Calculated properties

DFT-HSE06 predicts that the (110) surface of Zr2TiAl in Fm-3m (7.2 Å film) has a magnetization M of 0.8 μB/atom. DFT-HSE06 gives a neutral Nb-on-Cu antisite in Nb2MoCu in P4/mmm (32-atom cell) an average DOS within approximately ±0.4 eV of the Fermi level of 0.613 states/eV per atom. DFT-HSE06 gives the (001) Au₂Ag₃ surface in C2/m (9.1 Å thick layer) an average DOS within approximately ±0.2 eV of the Fermi level of 0.279 states/eV per atom. DFT-r2SCAN gives ScWF6 in Fm-3m an average DOS within approximately ±0.4 eV of the Fermi level of 0.935 states/eV per atom.